First-principles data

Formula  Space group  Case  Theory  Bader charge of Mg [e]  Magnetic moment of Mg [μB]  Relaxation volume [Å³]  Shortest Mg-Ni distance [Å]  Shortest Mg-Si distance [Å]
Ni2Si  Pnma  Mg on Si's site  r2SCAN  1.59  0  4.0  2.41  3.00